RPBE predicts that orthorhombic TiMoSi4 (space group Amm2, #38) (remark: doubtful: it includes the strain energy of another functional's geometry) has an enthalpy of formation of -0.29 eV per atom.

PET-OMat-S (machine-learned potential) predicts that PbSe (space group Cmcm) (remark: doubtful: it includes the strain energy of another functional's geometry) has an enthalpy of formation of -0.52 eV per atom. Measurements on PbSe (Fm-3m) find a formation enthalpy of -0.5332 eV/atom (298 K).

PBE+D3 gives tetragonal Ga4Al3As6Bi (space group I-4m2, #119) an enthalpy of formation of -0.32 eV per atom.

PBE gives tetragonal CuGaBTe4 (space group I-4, #82) an enthalpy of formation of -0.01 eV per atom.

LDA predicts that orthorhombic RuCuAl4 (space group Cmmm, #65) has an enthalpy of formation of -0.36 eV per atom.

revPBE predicts that cubic Nb3Sb (space group Pm-3n, #223) (remark: doubtful: it includes the strain energy of another functional's geometry) has an enthalpy of formation of -0.27 eV per atom.

PBE predicts that BaMnO2 (space group R-3m) has an enthalpy of formation of -1.66 eV per atom.

TPSS gives rhombohedral Hf3Zr2CN4 (space group R3m, #160) (remark: doubtful: it includes the strain energy of another functional's geometry) an enthalpy of formation of -1.73 eV per atom.

PBEsol predicts that trigonal PdAu2In3 (space group P3m1, #156) has an enthalpy of formation of -0.09 eV per atom.

r2SCAN+rVV10 gives trigonal W2SnS6 (space group P3m1, #156) (remark: doubtful: it includes the strain energy of another functional's geometry) an enthalpy of formation of -0.63 eV per atom.

r²SCAN predicts that monoclinic Pb5Ge3Si2 (space group Cm, #8) (remark: doubtful: it includes the strain energy of another functional's geometry) has an enthalpy of formation of 0.30 eV per atom.

PBE+D3(BJ) gives trigonal W2S3Se (space group P-3m1, #164) an enthalpy of formation of -0.84 eV per atom.

LDA predicts that NiZnInP (space group P3m1) (remark: doubtful: it includes the strain energy of another functional's geometry) has an enthalpy of formation of -0.13 eV per atom.

LDA predicts that rhombohedral H2TaVS6 (space group R3, #146) has an enthalpy of formation of -0.68 eV per atom.

PBEsol predicts that monoclinic As4O4SeTe (space group C2/m, #12) (remark: doubtful: it includes the strain energy of another functional's geometry) has an enthalpy of formation of -0.53 eV per atom.

MACE-MPA-0 (machine-learned potential) gives GeSi2O6 (space group C2) an enthalpy of formation of -2.57 eV per atom.

PBE gives tetragonal LiTlSnP2 (space group P-4m2, #115) an enthalpy of formation of -0.11 eV per atom.

vdW-DF-cx predicts that HfTaTi2Si4 (space group Pmmm) (remark: doubtful: it includes the strain energy of another functional's geometry) has an enthalpy of formation of -0.48 eV per atom.

LDA gives trigonal HfZrVN3 (space group P3m1, #156) (remark: doubtful: it includes the strain energy of another functional's geometry) an enthalpy of formation of -1.83 eV per atom.

PET-MAD-S 1.6+D3(BJ) (machine-learned potential) gives trigonal HgZn3S4 (space group P3m1, #156) an enthalpy of formation of -0.83 eV per atom.

PBE gives Hf3Pt (space group P63/mmc) an enthalpy of formation of -0.40 eV per atom.

MACE-MPA-0 (machine-learned potential) predicts that monoclinic Sc2InGaO6 (space group Cm, #8) has an enthalpy of formation of -2.69 eV per atom.

PBE predicts that LiCo6Ge6 (space group P6/mmm) has an enthalpy of formation of -0.26 eV per atom.

PET-MAD-S 1.6 (machine-learned potential) predicts that tetragonal TiNbRu2 (space group P4/mmm, #123) has an enthalpy of formation of -0.55 eV per atom.